LaTeF [P63/mmc]; r2SCAN meta-GGA; CBM effective mass 0.38 m_e
Pd-Cu-Ag compound Pd5CuAg2 [I4/mmm]; r2SCAN meta-GGA; mean Bader charge on palladium atoms -0.11 e; mean Bader charge on copper atoms 0.28 e; mean Bader charge on silver atoms 0.14 e